DFT results

Formula  Symmetry  Method  Phonon contribution to the Helmholtz free energy (T = 50 K) [meV atom⁻¹]  Phonon contribution to the Helmholtz free energy (T = 100 K) [meV atom⁻¹]  Phonon contribution to the Helmholtz free energy (T = 200 K) [meV atom⁻¹]  Phonon contribution to the Helmholtz free energy (T = 298 K) [meV atom⁻¹]  Phonon contribution to the Helmholtz free energy (T = 600 K) [meV atom⁻¹]  Phonon contribution to the Helmholtz free energy (T = 1000 K) [meV atom⁻¹]
CuZn(OH)3Cl  P21/m  r2SCAN+rVV10  141  139  130  115  38  -111